Computed values

GaI2 (gallium iodide) (C2/m) by r2SCAN+rVV10 => energy separation ΔE to the next valence band 0.43 eV
CaTiN2 (calcium titanium nitride) (R-3m) by r²SCAN => energy separation ΔE to the next valence band 0.00 eV
Rb5AuO2S (P4/mmm) by r2SCAN+rVV10 => energy separation ΔE to the next valence band 0.00 eV
RaPdCl6 (radium palladium chloride) (R-3m) by r2SCAN+rVV10 => energy separation ΔE to the next valence band 0.46 eV
CsNd2CuSe4 (cesium neodymium copper selenide) (Cmcm) by r2SCAN+rVV10 => energy separation ΔE to the next valence band 0.00 eV
AuAlS2 (gold aluminum sulfide) (Cc) by r²SCAN => energy separation ΔE to the next valence band 1.18 eV
KAgTiF6 (potassium silver titanium fluoride) (P312) by r²SCAN => energy separation ΔE to the next valence band 0.00 eV
KSr2LaTe4 (P2/m) by r2SCAN+rVV10 => energy separation ΔE to the next valence band 0.00 eV
TbAgSe2 (terbium silver selenide) (I41md) by r²SCAN => energy separation ΔE to the next valence band 0.00 eV
CaLaBiTe (calcium lanthanum bismuth telluride) (R3m) by r2SCAN+rVV10 => energy separation ΔE to the next valence band 0.00 eV
AgCdAlF6 (silver cadmium aluminum fluoride) (P-31c) by r²SCAN => energy separation ΔE to the next valence band 0.00 eV
CuIn3P2S2 (P-4m2) by r²SCAN => energy separation ΔE to the next valence band 0.00 eV
RbK2Ag3P2 (rubidium potassium silver phosphide) (R-3m) by r2SCAN+rVV10 => energy separation ΔE to the next valence band 0.00 eV
alpha-Zr2O(PO4)2 by r²SCAN => energy separation ΔE to the next valence band 0.00 eV
Pr2Zr2O5Se2 (I4/mmm) by r²SCAN => energy separation ΔE to the next valence band 0.00 eV
ottemannite Sn2S3 by r2SCAN+rVV10 => energy separation ΔE to the next valence band 0.00 eV